DFT results

Crystal & Case & Theory & Remark & In 1s XPS binding energy shift (initial-state approximation) referenced to the mean of all In sites in the defect-free film [eV] & Initial-state ΔBE(In 1s) vs. the same atom without the defect [eV] \\
\hline
a-InGaZnO4 & In atom (bonded to 5 O; to 6 O without the defect; 2.65 Å from the defect) at an O vacancy holding one H (charge -1; as H on metal; the missing O was bonded to 1 In, 1 Ga and 2 Zn; nearest metals Zn at 1.9 Å, Zn at 2.1 Å, In at 2.7 Å, Ga at 2.7 Å and Zn at 3.1 Å) & r²SCAN & not checked against measurements; a learned potential made the glass; metals trap two of the electrons, and in HSE06 such forms are almost never as stable as charge +1; without the cell's charged background, about 0.2 eV higher per unit of positive charge; with the core hole its sign may differ & -0.02 & 0.04 \\